DFT results

At the PBEsol level, spinel CuCo2Se4 (space group Fd-3m) shows a calculated electronic band gap of 0.00 eV.

According to PET-MAD-S 1.6 (machine-learned potential), Zr2TaNb2N5 (space group R3m) ((0001) biaxial strain, ε = -2.25%) has a strain energy of 10.45 meV atom⁻¹ and an average in-plane stress (σ_xx + σ_yy)/2 (tensile > 0) of -6.213 GPa.

At the PET-OMAD-S (machine-learned potential) level, vacancy-ordered double perovskite potassium hexachlorotitanate (+0.8% strain applied along the [110] axis) shows a strain energy of 0.106 meV atom⁻¹ and a uniaxial normal stress (compression negative) of 0.158 GPa.

According to PBE+U, MgMnAlO4 (space group Imma) has an enthalpy of formation of -2.84 eV atom⁻¹.

According to r2SCAN, HfSiO4 (space group P-6m2) has an average ε_∞ of 2.161, a mean long-wavelength refractive index of 1.470 and an optical anisotropy Δn (n_e − n_o) of 0.007. Experimentally, HfSiO4 (phase not stated) has an electronic permittivity of 3.8.

According to PBEsol, KGeI2Br (space group P4/mmm) has a theoretical density of 4.051 g/cc, a mean distance to the closest neighbouring atom of 3.036 angstrom, an a-axis length of 5.817 angstrom, a c of 5.396 angstrom and a Ge-site bond length averaged over the 6 nearest neighbours of 2.838 angstrom.

According to r2SCAN+rVV10, Cd2GeSiO6 (space group R3) has a V/N of 10.7 Å³ per atom.

According to PBE+SOC, ZrVSi2 (space group R-3m) (on the lattice of ZrTaSi2) has a near-Fermi-level density of states (DOS, window half-width ≈ 0.2 eV) of 0.779 states/eV per atom and an avg. Fermi velocity v_F of 2.773 10⁵ m/s.

At the PBE level, InAl2NP2 (space group I-4m2) shows an enthalpy of formation of -0.46 eV atom⁻¹.

At the PBEsol level, AgAuCuSn (space group P3m1) ((0001) biaxial strain, ε = -2%) (remark: doubtful) shows a strain energy of 6.832 meV atom⁻¹.

According to PBE, t-zirconium dioxide (+1% strain applied along the [110] axis) has a strain energy of 1.373 meV atom⁻¹ and a uniaxial normal stress (compression negative) of 3.816 GPa.

According to PBEsol, Co2Pd (space group P-3m1) (+1.5% uniaxial strain along [0001], other dimensions held) has a near-Fermi-level density of states (DOS, window half-width ≈ 0.2 eV) of 0.897 states/eV per atom, an avg. Fermi velocity v_F of 3.622 10⁵ m/s, a near-E_F spin polarization of -61.56 % and a largest on-site spin moment of 1.795 Bohr magnetons.

At the PBE level, ordered ZnS0.5Te0.5 (space group R3m) (+1.5% strain applied along the [0001] axis) shows an avg. transverse strain ε_T of -0.349 %.

According to MACE-MPA-0 (machine-learned potential), Ni5Pd3 (space group I4/mmm) (-1% biaxial strain in the (001) plane) has a strain energy of 1.654 meV atom⁻¹ and an average in-plane stress (σ_xx + σ_yy)/2 (tensile > 0) of -2.129 GPa.

According to PBE, SrCaSn2O6 (space group P4/mmm) has a theoretical density of 5.600 g/cc, a mean distance to the closest neighbouring atom of 2.208 angstrom, an a-axis length of 4.089 angstrom, a c of 8.177 angstrom and a Sn-site bond length averaged over the 6 nearest neighbours of 2.045 angstrom.

According to PBEsol, Al3As2Sb (space group I-4m2) (remark: doubtful) has an effective mass of electrons of 0.33 m_e.